Computed values

DFT-LDA run on HgGa₂Se₂, (010) slab, ~9 Å slab cut parallel to {11-20} of the hexagonal parent structure, with Te occupying the outermost Se sites finished: conduction band minimum below the vacuum level = 4.42 eV
HSE run on LiSnAs (R-3m), (10-11) surface, 7.2 Å film finished: conduction band minimum below the vacuum level = 3.13 eV
PBEsol+D3(BJ) run on (001) SrSnF₆ surface (No. 225), 8.7 Å thick film finished: conduction band minimum below the vacuum level = 4.11 eV
r2SCAN+D3(BJ) run on Sn₂S₂SeTe (No. 6), 2D sheet, layer number N = 1 (remark: doubtful) finished: conduction band minimum below the vacuum level = 5.68 eV
HSE run on (100) RbKSb₂S₄ surface (No. 5), 19.0 Å thick film finished: conduction band minimum below the vacuum level = 2.76 eV
HSE03 run on MgSn₄ZnO₆, neutral Mg on the Sn site (Mg_Sn) (site 3 of 4) in a sheet, 36-site supercell (remark: doubtful) finished: conduction band minimum below the vacuum level = 2.43 eV
r²SCAN run on Ba2SeH2 (P-3m1), (10-11) surface, 17.3 Å film finished: conduction band minimum below the vacuum level = 0.53 eV
r²SCAN run on Ga5AlN3Sb3 (Cm), (010) surface, 5.6 Å film finished: conduction band minimum below the vacuum level = 4.20 eV
TASK run on (101) ordered PbSe₀.₅Te₀.₅ surface (No. 141), 11.2 Å thick film finished: conduction band minimum below the vacuum level = 2.77 eV
HISS run on (11-20) CdSnS₂ surface (No. 186), 6.0 Å thick film finished: conduction band minimum below the vacuum level = 3.01 eV
r²SCAN run on Cu2CdSiSSe3 (Cm), (010) surface, 8.0 Å film finished: conduction band minimum below the vacuum level = 4.10 eV
r²SCAN run on (100) GaAl₄AsSb₄ surface (No. 44), 4.3 Å thick film finished: conduction band minimum below the vacuum level = 3.66 eV
GGA-PBEsol run on (11-20) Be₂Zn₃Se₅ surface (No. 160), 7.7 Å thick film finished: conduction band minimum below the vacuum level = 3.44 eV
HLE16 run on Cd₂HgTe₃, (100) slab, thickness ≈ 14 Å, indexed as {11-20} in the underlying hexagonal cell finished: conduction band minimum below the vacuum level = 4.93 eV
HISS run on (11-20) CdZn₃Se₂Te₂ surface (No. 160), 10.5 Å thick film finished: conduction band minimum below the vacuum level = 3.54 eV
AM05 run on (11-20) KCdBiCl₆ surface (No. 149), 3.5 Å thick film finished: conduction band minimum below the vacuum level = 4.09 eV
r2SCAN-L run on Sn4SSe7 (Cm), sheet, 1 layer (remark: doubtful) finished: conduction band minimum below the vacuum level = 5.07 eV
GGA-PBEsol run on GaTaO₄ (gallium tantalate) (No. 33), (010)-oriented surface, 9.3 Å thick film finished: conduction band minimum below the vacuum level = 4.79 eV
GGA-PBEsol run on In2Al2S3Se, sheet (remark: doubtful) finished: conduction band minimum below the vacuum level = 4.07 eV
HSE run on (10-10) MgCdZnS₃ surface (No. 186), 3.4 Å thick film finished: conduction band minimum below the vacuum level = 3.26 eV
GGA-PBEsol run on (010) BaSnS₃ surface (No. 62), 7.9 Å thick film finished: conduction band minimum below the vacuum level = 4.20 eV
DFT-LDA run on (0001) ordered Si₀.₅Ge₀.₅ surface (No. 187), hydrogen-terminated film, 12.9 Å thick finished: conduction band minimum below the vacuum level = 3.84 eV
GGA-PBEsol run on (100) RbNaS surface (No. 129), 7.0 Å thick film finished: conduction band minimum below the vacuum level = 1.96 eV
HSEsol run on ZnO (zinc(II) oxide) (No. 61), (010)-oriented surface, 9.6 Å thick film finished: conduction band minimum below the vacuum level = 4.10 eV [measured: ZnO (wurtzite, P63mc): electron affinity = 4.35 eV]